First-principles data

Ti6AlGe [No. 38] by r2SCAN => density 4.80 g/cm³, energy above competing phases 98 meV/atom, cohesive energy 4.75 eV/atom, states at Fermi level 1.05 per eV per atom
ilmenite CoMnO3 by r²SCAN+U => density 5.55 g/cm³
Gd2MgCu2 [No. 127] by r2SCAN => volume 22.0 Å³ per atom
KBiF6 [I4/m] by PBE0 => calculated least direct gap 6.65 eV, density 2.98 g/cm³, energy above competing phases -79 meV/atom